We ran HSE06+BSE on 2H-CuAlO₂ (P6₃/mmc) and found that its median optical transition energy is 4.881 eV. We ran OFR2 on Ta₃SBr₇ (Cm) (+1.5% [010] uniaxial strain) and found that its median optical transition energy is 4.763 eV. We ran SCAN+rVV10 on Sn₃PbO₈ (Pm) (ε_biax = +1% in the (001) plane) and found that its median optical transition energy is 7.330 eV. When SrTaNO₂ (Pmc2₁) is calculated with PBEsol, the median optical transition energy is 5.580 eV.